## gaseous MoCp⁻, septet, anion of: (cyclopentadienyl)molybdenum
r2SCAN-D4//ωB97X-D3(BJ) results
electronic energy of the triplet relative to the septet: 0.88 eV

## an O vacancy near the interface of monoclinic HfO2(001) on amorphous SiO2, 6.0 Å into the amorphous SiO2 from interface 1, total charge 0, reaction: Si-Si + H2 → Si-H + H-Si
r2SCAN+rVV10 + transition-state theory with a kT/h prefactor results
remark: one path at one site in one model; an end point may not be fully relaxed; not checked against measurements
log10 of the backward rate constant in s⁻¹, including ZPE correction, at 125 °C: -17.5
log10 of the backward rate constant in s⁻¹, including ZPE correction, at 400 °C: -4.9

## aqueous conversion of [NiCl3(H2O)3]⁻ (octahedral, triplet) to [NiCl3(H2O)2]⁻ (square pyramidal, triplet), liquid water as the balancing species
LC-ωPBE-D3(BJ)/SMD//B3LYP-D4 with no outer waters results
remark: not checked against measurements
standard Gibbs free energy change at 25 °C: 0.6 kJ mol⁻¹

## amorphous Si2N2O, reaction Si-O + NH3 → Si-NH2 + H-O of one molecule with one Si-O bond, at one 1.67 Å bond picked for a low product, with the attacked Si bonded to 2 O and 2 N, and the leaving O to 2 Si at an angle of 89° to the bond, before the molecule comes
r2SCAN+rVV10 results
remark: a learned potential made the glass
Bader effective charge of the Si being attacked: 3.14 e
QTAIM charge of the leaving O atom: -1.63 e

## gas-phase reaction GeH3(NCO) → GeH2 + HNCO
CCSD(T)//PBE0-D3(BJ) results
remark: not checked against measurements
ΔH‡ (298 K), one step: 250.9 kJ mol⁻¹

## (101) surface of α-cristobalite SiO2 with a single-silanol density of 4.9 nm⁻², N atom (bonded to 2 C and Al) of intact adsorbed Al(NMe2)3, at a coverage of 0.61/nm²
HSE06 ΔSCF on r2SCAN+rVV10 geometries results
remark: not checked against measurements; at best metastable, as a reacted form is lower
N 1s binding energy shift relative to N bonded to 2 C and Al in gas-phase Al(NMe2)3: -0.18 eV

## pristine Ru(0001), surface Ru atom (bonded to H and 9 Ru; level with the adsorbate-free surface's top heavy atom; one of 2 alike) beside the adsorbed product of the step Et* → CH2=CH2* + H* (earlier: Et is adsorbed alone), at a coverage of 0.99/nm²
r2SCAN on r2SCAN+rVV10 geometries results
remark: the product may have lower forms
ground-state QTAIM charge of Ru: 0.01 e
Q_Bader of Ru (final state, incl. core-hole charge): -0.27 e

## gas-phase reaction CuI + SiH3 → Cu + SiH3I
PBE0-D3(BJ)//ωB97X-D3(BJ) results
remark: the same calculation in ωB97M-V missed its lab check on activation energies; the saddle lies below the separated products
ΔH‡(298 K) relative to separated reactants on the doublet surface: -57.2 kJ mol⁻¹

## amorphous oxide with a metal composition of In:Ga:Zn = 2:1:1, Ga atom (bonded to 4 O; 3.50 Å from the defect) at an O vacancy holding one H (charge -1; as H on metal; the missing O was bonded to 1 In, 1 Ga and 2 Zn; nearest metals In at 1.8 Å, Zn at 2.0 Å, Zn at 2.3 Å, Ga at 2.7 Å and Ga at 3.5 Å)
LAK on r2SCAN geometries results
remark: such values missed their lab check; a learned potential made the glass; it may ionize in a larger cell; metals trap two of the electrons, and in HSE06 such forms are almost never as stable as charge +1
C_Q(⁷¹Ga): 23.7 MHz

## first intermediate in the aqueous cleavage of the Si-Si bond of Si(OH)F-Si on an edge of a ten-atom cage cut from silicon and capped with H, as on a (100) face (a cluster model of silicon) by F⁻, 3 further explicit waters, etchant at 1 mol/L, associative path; at this point: adduct
B3LYP-D4/C-PCM results
Si–Si(leaving group) distance: 2.362 Å

## SiO2 on polar 4H-SiC surfaces, Si atom (bonded to 3 O at 1.62 to 1.68 Å and 1 C at 1.85 Å; 2.6 Å from the defect's centre; 0.9 Å into the amorphous SiO2 from the interface at the C face (000-1) of 4H-SiC) at an O vacancy (charge -1; spin moment 1 μB; 1.7 Å into the amorphous SiO2 from the interface at the C face (000-1) of 4H-SiC) in a stack
r2SCAN ΔSCF on HSE06 geometries results
remark: atoms' shifts narrowly missed their lab check; one small model of the interface; the mean of any spin-split line; the frozen core made Si's shifts 12% too large in test molecules; includes this model's interface dipole
Si 2p binding energy shift with respect to the average in the interior of defect-free 4H-SiC: 1.30 eV

## Ni on Pt's site in free-standing monolayer 1T-PtS2
rev-vdW-DF2 results
remark: not checked against measurements
formation energy when neutral (from fcc Ni and fcc Pt): 0.45 eV

## gaseous Y(SH)2, name: bis(sulfanyl)yttrium
r2SCAN-D4//ωB97X-D3(BJ) results
remark: not checked against measurements
vertical ionisation energy (VIE): 6.31 eV
adiabatic IP: 6.08 eV
E(neutral) − E(anion) with both at the neutral equilibrium geometry: 1.15 eV
adiabatic electron affinity (AEA): 1.24 eV
anion vertical electron detachment energy (VEDE): 1.28 eV

## bare α-Al2O3(0001), C atom (in CH3Zn; bonded to 3 H and Zn) of reacted ZnMe2 (split into CH3Zn (on O) and CH3 (on Al)), coverage 0.73 per nm²
r2SCAN ΔSCF on r2SCAN+rVV10 geometries results
remark: its lab check passed, but had no case like this; other products may be lower
C 1s core-electron binding energy (CEBE) from the adsorbate-free substrate's vacuum level on a scale anchored to one measured line: 288.01 eV

## beta′-MoO3 in P21/c
r2SCAN+rVV10//rev-vdW-DF2 results
remark: not checked against measurements
Gibbs free energy of formation at 200 °C from solid Mo and O2 gas at 1 bar (harmonic approximation): -1.759 eV atom⁻¹
Gibbs free energy of formation at 300 °C from solid Mo and O2 gas at 1 bar (harmonic approximation): -1.693 eV atom⁻¹
Gibbs free energy of formation at 400 °C from solid Mo and O2 gas at 1 bar (harmonic approximation): -1.628 eV atom⁻¹

## hydrogen-containing amorphous carbon (36 at.% H, cell formula C96H54), one H2O molecule, site of lowest insertion energy in one supercell, nearest atom of the unperturbed glass 2.59 Å from its center, tightest contact H–H 2.25 Å, thermal motion neglected
r2SCAN+rVV10 results
remark: the glass is a bond-switching model; for the intact gas, which may also react with the glass
harmonic vibrational frequency of the guest's 7th highest mode with the glass atoms frozen: 90 cm^-1
harmonic vibrational frequency of the guest's 8th highest mode with the glass atoms frozen: 80 cm^-1
harmonic vibrational frequency of the guest's 9th highest mode with the glass atoms frozen: 40 cm^-1